Calculated properties

Task: estimate the DFT (PBE) result for rhombohedral In2PSb (R-3m, no. 166).
Answer: elastic stiffness coefficient c13 40.61 GPa, elastic stiffness coefficient c33 85.24 GPa, elastic stiffness coefficient c44 29.44 GPa, polycrystalline Poisson's ratio ν (Hill average) 0.337, v_L (polycrystal) 3.638 km s⁻¹ and S-wave velocity of the polycrystalline material 1.804 km s⁻¹

Q: What does DFT (PBEsol) give for trigonal MgSn2Br6 (P-31m, no. 162)?
A: The elastic stiffness coefficient c13 is 28.54 GPa, the elastic stiffness coefficient c33 is 44.29 GPa, the elastic stiffness coefficient c44 is 18.45 GPa, the polycrystalline Poisson's ratio ν (Hill average) is 0.353, the v_L (polycrystal) is 3.266 km s⁻¹ and the S-wave velocity of the polycrystalline material is 1.558 km s⁻¹.